Computed values

According to r²SCAN+rVV10, an N atom (in a molecule with no bond to the surface; bonded to 2 C and Si) of intact adsorbed SiH2(NEt2)2 on amorphous SiO2 with 4.1 OH per nm² (coverage 0.69 per nm²) (remark: one small patch, and a learned potential made the glass; the surface is metastable, as it has a lower form) has a distance from N to its nearest bonded C neighbour of 1.46 Å, a longest N–C bond of 1.47 Å, a N-Si bond distance of 1.70 Å and a perpendicular height above the outermost heavy atom of the adsorbate-free substrate of 0.0 Å.
At the r²SCAN level, a Zn atom (bonded to 4 O at 1.97 to 1.99 Å) in amorphous InGaZnO4 cooled from the melt at 3 K/ps (melt-quench model no. 2, without defects) (remark: such values missed their lab check; a learned potential made the glass) shows a ⁶⁷Zn quadrupole coupling constant (C_Q) of -6.3 MHz and an asymmetry η_Q of the quadrupole coupling tensor of 0.23.
At the ωB97M-V//r²SCAN+rVV10 level, the reaction MoO2Cl2 → MoO2Cl* + Cl* at a full inhibitor layer of butanethiol (bound by BuSH + OH* → C4H9S* + H2O; 3.3 per nm²), less one molecule per cell, on amorphous HfO2 with 6.7×10¹⁴ OH/cm² (surface cell area 1.19 nm²) (remark: not checked against measurements; in the adsorbed product the ligand only bridges to the surface; one patch of a glass that a learned potential made) shows a final-state energy with products adsorbed, relative to reactants at infinite separation of -1.35 eV.
According to detailed balance with unit sticking on r²SCAN+rVV10//rev-vdW-DF2, AlH2(acac) adsorbed on Mo(110) (acac: acetylacetonate) (remark: the same calculation in rev-vdW-DF2 missed its lab check on binding energies; some starts fell apart, so it may be short-lived) has a log10 k_des (s⁻¹) at 200 °C of -22.4, a log10 k_des (s⁻¹) at 300 °C of -15.1 and a log10 k_des (s⁻¹) at 400 °C of -10.0.
At the ωB97M-V//r²SCAN+rVV10 level, SiH3(NiPr2) adsorbed on the clean m-ZrO2(-111) surface (coverage 0.75 × 10¹⁴ cm⁻², molecular state) (remark: not checked against measurements) shows an E_ads (negative for stable adsorption) of -1.35 eV.
At the optB88-vdW//r²SCAN+rVV10 level, the reaction Hf(NEtMe)4 → HfC12H32N4* (in which the surface's N-Si bond parts; Hf(NEtMe)4 = tetrakis(ethylmethylamido)hafnium) on amorphous Si3N4 with 4.3×10¹⁴ cm⁻² NH2 and 4.3×10¹⁴ cm⁻² NH (surface cell area 2.33 nm²) (remark: not checked against measurements; its edge-sharing tetrahedra may be unusually reactive; one patch of a glass that a learned potential made; other bonds change too; the slab has a lower form) shows an energy change from isolated reactants to adsorbed products, surface annealed of -2.22 eV.
At the ωB97M-V/SMD//B3LYP-D4 level, In-P bond breaking by H2O in the water-solvated In(OH)2(H2O)-PH2 cluster model of InP (hydrolyzed in pure water, 4 more waters included explicitly) (remark: this method missed its lab check; includes the metal's uptake of water; the metal may hold too few waters) shows a relative electronic energy of the pre-reactive complex (separated reactants set to zero) of -78.9 kJ/mol, an electronic energy of the first transition state relative to the separated reactants (3 H transfers) of 28.0 kJ/mol, an electronic energy of the intermediate relative to the separated reactants (with the bond whole and no new group other than water on the metal) of -30.5 kJ/mol and a product complex (PC) electronic energy relative to infinitely separated reactants of -34.5 kJ/mol.
At the rev-vdW-DF2//r²SCAN+rVV10 level, the etch step *RuF + *F → RuF2(g) (the Ru is an adatom, and takes F from the terrace) on Ru(0001) with 1.0×10¹⁴ F/cm² on its terrace (1.01 nm² supercell) (remark: not checked against measurements; a higher saddle may lie on the way) shows an energy barrier of 0.53 eV and a reverse barrier from the adsorbed products of 0.16 eV.
At the rev-vdW-DF2 level, MeCpH adsorbed on Rh(111) (MeCpH: 1-methylcyclopentadiene) (remark: this method missed its lab check) shows an adsorption energy (negative values indicate binding) of -2.37 eV and a ΔE_form (ref. CH4(g) and H2(g)) of 4.10 eV.
At the PBEsol on r²SCAN+rVV10 geometries level, a free-standing (001) film of 6 cation layers cut from polar orthorhombic (Pca21) Hf0.5Zr0.5O2 (polar axis c, Hf and Zr in alternate planes, 1×2 cell, with 2 × (OH⁻ added on the positive face and H⁺ added on the negative face), doped with 1 Sr for Hf and 1 O vacancy per 53 Å² cell, dopants in the outermost cation layer at the polarization's positive face) (remark: the same calculation in r2SCAN+rVV10 missed its lab check; includes a lasting rearrangement of the host; the doped film is only metastable with the dopants in the middle) shows a segregation energy from the film's middle (negative if favorable) of -1.177 eV per Sr.